Calculated properties

- Sr3PtAl3Sn2 in P-62m: DFT-HSE06 calculated VBM–CBM gap 0.00 eV
- ZnAl$_2$GaCo$_3$ in C2/m, no. 12: DFT-r2SCAN (remark: doubtful) magnetization M 0.08 μB/atom
- (100)-oriented Al$_2$InP$_2$Sb surface in I$\bar{4}$m2, no. 119, thickness t = 6.2 Å: DFT-r2SCAN calculated VBM–CBM gap 0.22 eV
- CdMgHg2S3Se in Pm: DFT-r2SCAN formation energy per atom -0.68 eV atom⁻¹
- GaAl$_3$Mg$_{10}$Ca$_2$ in C2, no. 5: PET-OMat-S (machine-learned potential) formation energy per atom -0.08 eV atom⁻¹
- NiPt$_2$Fe$_3$ in C2/m, no. 12: PET-OMat-S (machine-learned potential) formation energy per atom -0.13 eV atom⁻¹
- ZnGaNO in Pca21, P substituting for N, 1 in 8: DFT-r2SCAN length of lattice vector a 5.630 Å, lattice parameter b 6.468 Å, c-axis length 5.295 Å, mean distance between the dopant and its 4 nearest neighbours 2.231 Å, relative variation of the volume per atom 3.908 %
- Mo$_3$WS$_2$Te$_6$ in Cm, no. 8, Va$_{\mathrm{Te}}^{0}$ center (site 3 of 6), 24-atom supercell, referenced to the pure elements: SCAN+rVV10 (remark: doubtful: it includes the strain energy of another functional's geometry) defect formation enthalpy ΔH$_f$ 2.98 eV
- WTi$_2$CaO$_8$ in C2/m, no. 12: DFT-HSE06 length of lattice vector a 7.245 Å, lattice parameter b 6.300 Å, c-axis length 6.524 Å, calculated density 5.031 g cm⁻³, mean NN distance 1.886 Å, interaxial angle β in the conventional cell 97.06 °
- Hf3SSeTe4 in No. 156, neutral Va_Te center (site 3 of 4), 36-atom cell: r2SCAN+D3(BJ) density of states N(E) averaged over approximately E$_F$ ± 0.4 eV 0.263 states/eV per atom
- (11$\bar{2}$0)-oriented SnMnTl$_2$Cl$_6$ surface in R$\bar{3}$, no. 148, thickness t = 7.4 Å: DFT-PBEsol (remark: not the ground state) ionisation energy 6.03 eV
- Pb$_2$Mg$_2$K$_3$Cs in Pm, no. 6, Li$_{\mathrm{Mg}}$ center, on 1 of 8 sublattice sites: DFT-PBEsol energy of substitution 0.23 eV
- (100)-oriented ordered Si$_{0.5}$Ge$_{0.25}$Sn$_{0.25}$ surface in P2/m, no. 10, H-capped slab of thickness 6.7 Å: HISS+SOC ionisation energy 4.80 eV
- P$_2$WO$_8$, Si$_{\mathrm{P}}$ center in a sheet, on 1 of 6 sublattice sites: HISS (remark: doubtful) CBM depth below vacuum 8.64 eV
- (010)-oriented Pd$_3$MgP surface in P2$_1$/m, no. 11, thickness t = 7.8 Å: DFT-HSE06 calculated VBM–CBM gap 0.00 eV
- kagome-staircase V$_2$Ni$_3$O$_8$, Zn$_{\mathrm{V}}$ center, on 1 of 4 sublattice sites: optPBE-vdW (remark: doubtful: it includes the strain energy of another functional's geometry) energy of substitution 5.64 eV
- (110)-oriented CrCs$_2$F$_6$ surface in Fm$\bar{3}$m, no. 225, thickness t = 6.3 Å: DFT-r2SCAN largest single-site spin moment (m$_{max}$) 1.699 μ_B
- (001)-oriented ordered Cd$_{0.5}$Hg$_{0.5}$Te surface in Pnma, no. 62, thickness t = 18.0 Å: WC CBM depth below vacuum 4.00 eV
- FeNi2 in I4/mmm: PET-OMat-S (machine-learned potential) Voigt–Reuss–Hill shear modulus 83.44 GPa, E$_{Hill}$ 214.0 GPa, stiffness matrix element C11 315.9 GPa, stiffness matrix element C12 39.76 GPa, stiffness matrix element C13 130.3 GPa, stiffness matrix element C33 245.3 GPa
- TaSc$_8$SbS$_4$ in Amm2, no. 38: rev-vdW-DF2 (remark: doubtful: it includes the strain energy of another functional's geometry) formation energy per atom -1.24 eV atom⁻¹
- Rb2TcCl2I4 in C2/m: r2SCAN+SOC (remark: doubtful: it includes the strain energy of another functional's geometry) formation energy per atom -1.13 eV atom⁻¹
- MgCuAs in P3m1, (11-20) surface, 6.2 Å film: HSE03 calculated direct band gap 0.533 eV
- 4H-AgI in P63mc, sheet, 3 layers: optPBE-vdW CBM depth below vacuum 4.16 eV
- Cu$_3$CoPd$_4$O$_8$ in R$\bar{3}$m, no. 166: SOGGA11 density of states N(E) averaged over approximately E$_F$ ± 0.4 eV 0.737 states/eV per atom, spin polarisation in the vicinity of the Fermi level -4.51 %, largest single-site spin moment (m$_{max}$) 0.299 μ_B